Crystal, Space group, System, Theory, Result
Ti2SnO6, Pbcn, -, "HSE06, on the structure from r²SCAN", ε_∞ (HSE06) 5.18
Ba3LaAlGeO8, P21/m, -, DFT (r2SCAN), magnetic moment 0.00 μB per atom
Cu2V2O7, P21/c, "gap: own, wavelength: 193, period: 100, width: 30, height: 150", "Meep, on r²SCAN+U", wire-grid polarizer extinction ratio at 193 nm 25.2 dB; wire-grid polarizer transmittance at 193 nm 28 %
Hf2BeGeTe, "P-6m2, #187", -, "r²SCAN+rVV10, Reuss's bound at 300 K", Reuss bulk modulus K_R at 300 K (r2SCAN) 120.8 GPa